First-principles data

r²SCAN run on TaCrMo2N4 in P-6m2, -1.5% [11-20] uniaxial strain finished: D(E) averaged from about 0.2 eV below to about 0.2 eV above EF = 0.469 states/eV per atom, strain energy Es = 3.643 meV per atom, σ_uniaxial (tensile > 0) = -8.096 GPa
PBE+D3(BJ) run on Al3P2As in P3m1, +1% strain along the [0001] axis, no transverse cell relaxation finished: strain energy Es = 1.062 meV per atom, σ_uniaxial (tensile > 0) = 1.605 GPa
r²SCAN run on Hf2MoNb2N5 in I4mm (remark: doubtful: it includes the strain energy of another functional's geometry) finished: formation energy from the elements = -1.29 eV atom⁻¹
GGA-PBEsol run on CuGaSiO4 in C2/m (remark: doubtful: the gap is so narrow that the bands may be inverted) finished: effective mass of electrons = 3.19 m₀
rev-vdW-DF2 run on HfMoPb2S4 in P-6m2 finished: D(E) averaged from about 0.2 eV below to about 0.2 eV above EF = 0.491 states/eV per atom
PBE+D3(BJ) run on BiSbTe3 in R3m, -1.5% [11-20] uniaxial strain finished: V/N = 32.3 Å^3/atom
PBE+D3 run on CuGaI4 in P2/m finished: formation energy from the elements = -0.51 eV atom⁻¹
GGA-PBEsol run on Hf4S5Se3 in Cm (remark: doubtful: the gap is so narrow that the bands may be crossed or inverted) finished: calculated bandgap energy = 0.09 eV
MACE-MPA-0 (machine-learned potential) run on Mo2RhNiAl4 in R-3m finished: V/N = 13.8 Å^3/atom
GGA-PBEsol run on PbSi5C5Sn in Cm finished: D(E) averaged from about 0.4 eV below to about 0.4 eV above EF = 0.177 states/eV per atom
GGA-PBEsol run on ScInAl2N4 in I-4, biaxial ε∥ = -2%, (001) plane finished: V/N = 12.3 Å^3/atom
HSE06@PBE run on rutile GeO2 in P42/mnm, biaxial ε∥ = -3%, (001) plane finished: calculated bandgap energy = 3.29 eV [experiment: unstrained GeO2 (rutile, P42/mnm): band gap 4.68 eV]
r²SCAN run on chalcopyrite ZnGeAs2 in I-42d, biaxial ε∥ = +3%, (001) plane finished: strain energy Es = 13.31 meV per atom, mean biaxial stress (tension positive) = 3.015 GPa
GGA-PBE run on TaNbN2 in Pm, biaxial ε∥ = +2%, (001) plane finished: D(E) averaged from about 0.4 eV below to about 0.4 eV above EF = 0.082 states/eV per atom, strain energy Es = 18.82 meV per atom, mean biaxial stress (tension positive) = 13.67 GPa
GGA-PBEsol run on Pt2Ge in P63/mmc, 3 GPa finished: volumetric strain = -1.566 %
PBE+D3(BJ) run on paraguanajuatite (Bi2Se3), biaxial ε∥ = +2%, (0001) plane finished: perpendicular strain ε⊥ along the (0001) normal = -2.256 %
optB86b-vdW run on C40 VSi2 finished: D(E) averaged from about 0.2 eV below to about 0.2 eV above EF = 0.579 states/eV per atom
GGA-PBE run on Al4P2AsSb in Pmm2, +1% uniaxial strain along [100] (remark: doubtful) finished: ⟨ε∞⟩ = 9.645, mean long-wavelength refractive index = 3.106
GGA-PBE run on ZrTiNbN3 in P3m1 finished: formation energy from the elements = -1.44 eV atom⁻¹
PBE+D3(BJ) run on CuSbPI in P3m1 finished: formation energy from the elements = -0.05 eV atom⁻¹
r²SCAN run on BaNi2Si2O8 in P-3m1 finished: maximum local spin moment = 2.020 μ_B
r²SCAN run on Sc3GaAlN5 in I4mm finished: formation energy from the elements = -1.55 eV atom⁻¹
GGA-PBEsol run on CuAu-type NiPt finished: lattice parameter a = 2.678 Å, cell parameter along the c axis = 3.575 Å, calculated density = 16.43 g cm⁻³, average nearest-neighbor distance = 2.604 Å
GGA-PBEsol run on LaScP in I4/mmm finished: formation energy from the elements = -1.09 eV atom⁻¹